(101) surface of α-cristobalite SiO2 with 4.9 Q³ silanols/nm², band of the bend of OH bonded to Si (mixed with the Si-O stretch of OH bonded to Si; motion of the slab's own bonds; the higher in wavenumber of 2 such; 4 modes per cell), computational cell 1.6 nm² in area by rev-vdW-DF2 (remark: not checked against measurements) -> surface-normal component of the infrared intensity per cell 41 km/mol
hydroxylated m-HfO2(-111) with 2.3 terminal and 2.3 bridging OH groups per nm², band of the antisymmetric Hf-O stretch of O bonded to three Hf and W (mixed with the Hf-F stretch of F bonded to Hf and W; one mode per cell) at the reacting site after the step O-H* + WF6 → O-WF5* + HF, computational cell 1.3 nm² in area by r²SCAN+rVV10 (remark: not checked against measurements; other bonds also changed, which the equation doesn't show; the product may have lower forms) -> surface-normal component of the infrared intensity per cell 2.0 km/mol
β-Si3N4(10-10) (NH2: 4.5 nm⁻², NH: 4.5 nm⁻²), band of the wag of NH2 bonded to Si (mixed with the motion of the slab's own bonds; 6 modes per cell), computational cell 1.3 nm² in area by HSE06-D3(BJ) (remark: not checked against measurements; less sure, as it couples to atoms that were held) -> surface-normal component of the infrared intensity per cell 190 km/mol
bare amorphous InGaZnO4, band of the symmetric C-H stretch of CH3 bonded to Al (the higher in wavenumber of 2 such; one mode per cell) at the reacting site before the step AlMe2* → AlMe* + Me* (earlier: AlMe3 monomer dissociates at its bond to Me), computational cell 1.2 nm² in area by rev-vdW-DF2 (remark: not checked against measurements; one small patch, and a learned potential made the glass) -> surface-normal component of the infrared intensity per cell 5.9 km/mol
otherwise H-covered Si(110), band of the symmetric C-H stretch of CH3 bonded to Ga (mixed with the symmetric C-H stretch of CH3 bonded to Si; 2 modes per cell) at the reacting site after the step Ga(CH3)3(g) → Ga(CH3)2* + CH3* (at two bonded surface atoms (bare Si and bare Si)), 1.3 nm² cell by rev-vdW-DF2 (remark: not checked against measurements; the product may have lower forms) -> surface-normal component of the infrared intensity per cell 8.0 km/mol